Simulation summary

PBEsol+D3(BJ) predicts that γ-phosphorus(V) nitride (space group Imm2) (-2.4% isotropic strain within the (001) plane) has an electron effective mass of 1.10 m_e.
PBEsol gives monoclinic RbGeBrI2 (space group Cm) (uniaxially strained by +3.6% along [001], zero transverse strain) an electron effective mass of 0.26 m_e.
PBE predicts that ZrTiO4 (space group P2/c) (-1% biaxial strain in the (010) plane) has an electron effective mass of 0.72 m_e.
PBE gives a freestanding sheet of aluminium trichloride (strained +2% along both in-plane axes) an electron effective mass of 0.66 m_e.
PBEsol predicts that rhombohedral Sc2AlN3 (space group R3) (lattice fixed to that of Ga2AlN3) (remark: doubtful) has an electron effective mass of 1.17 m_e.
SCAN predicts that In6MoO12 (space group R-3) (remark: doubtful) has an electron effective mass of 0.29 m_e.
GLLB-SC predicts that trigonal MgZnTe2 (space group P3m1) has an electron effective mass of 0.15 m_e.
PBE gives Ga3AlN4 (space group Pm) (-1.5% biaxial strain in the (001) plane) an electron effective mass of 0.21 m_e.
MS2 predicts that MoSeTe (space group P63mc) (at 4 GPa) has an electron effective mass of 0.45 m_e.
PBEsol gives cubic aluminium antimonide (space group F-43m) (uniaxially strained by -0.5% along [111]) (remark: doubtful: the k-points may have missed a band edge, or a crossing of bands) an electron effective mass of 0.34 m_e. Experimentally, unstrained AlSb (F-43m) has an electron mass of 0.3 m_e (mean value).
PBEsol predicts that tetragonal Sr2TiSnO6 (space group I4/m) has an electron effective mass of 0.62 m_e.
RPBE predicts that Ba2LaNbO6 (space group C2/m) (+2% biaxial strain in the (001) plane) has an electron effective mass of 0.78 m_e.
r²SCAN predicts that orthorhombic indium monoiodide (space group Cmcm) (uniaxially strained by +1.6% along [010], zero transverse strain) has an electron effective mass of 0.26 m_e.
rev-vdW-DF2 gives trigonal PbZnS2 (space group P3m1) (remark: doubtful) an electron effective mass of 0.41 m_e.
r²SCAN predicts that cubic HfO2 (space group Fm-3m) has an electron effective mass of 0.85 m_e.
rSCAN predicts that orthorhombic HfSi2O6 (space group C222) has an electron effective mass of 0.56 m_e.
PBEsol+D3(BJ) predicts that rhombohedral InGa2AlO6 (space group R3) has an electron effective mass of 0.25 m_e.
PW91 gives InGaAl3N5 (space group R3m) an electron effective mass of 0.23 m_e.
PBEsol predicts that hexagonal W3MoS8 (space group P-6m2) (shear strain of +2.25% between the [1-100] and [0001] directions) (remark: doubtful) has an electron effective mass of 0.53 m_e.
PBE+D3(BJ) predicts that trigonal CuP2SbSe6 (space group P-31c) (+0.8% isotropic strain within the (11-20) plane) has an electron effective mass of 0.14 m_e.
TASK predicts that cubic perovskite barium zirconium oxide (lattice fixed to that of SrZrO3) has an electron effective mass of 0.50 m_e.
MS2 predicts that monoclinic Al8P3As5 (space group Pm) (uniaxially strained by -3.6% along [001], zero transverse strain) has an electron effective mass of 0.32 m_e.
vdW-DF-cx predicts that rhombohedral K2CaC2O6 (space group R-3m) (uniaxially strained by +4.5% along [1-100]) has an electron effective mass of 1.11 m_e.
PBE+D3(BJ) gives SnGeSiN4 (space group Pm) (+1% uniaxial strain along [100], other dimensions held) an electron effective mass of 0.29 m_e.
LDA gives monoclinic Sc8AlInN10 (space group P2/m) (remark: doubtful: the gap is so narrow that the bands may be inverted) an electron effective mass of 0.31 m_e.
PBEsol gives wurtzite cadmium monosulfide an electron effective mass of 0.12 m_e. When it is measured, the electron mass is 0.205 m_e (wurtzite, single crystal, exciton magneto-absorption).
r²SCAN gives monoclinic Zn2SnGeO6 (space group C2/m) (uniaxially strained by +1% along [001]) an electron effective mass of 0.25 m_e.
r²SCAN predicts that monoclinic HfZrSi2O8 (space group Pm) (lattice fixed to that of HfZrTi2O8) has an electron effective mass of 1.34 m_e.
PBEsol gives rhombohedral BaAl2SnO6 (space group R32) (at p = 5 GPa) (remark: doubtful: the gap is so narrow that the bands may be inverted) an electron effective mass of 0.19 m_e.
PBE predicts that orthorhombic MgZn2O3 (space group Cmc21) (+2% isotropic strain within the (010) plane) has an electron effective mass of 0.23 m_e.
PBE predicts that AuAl5S8 (space group F-43m) has an electron effective mass of 0.21 m_e.
PBEsol predicts that ZrTi3O8 (space group P-4m2) has an electron effective mass of 0.64 m_e.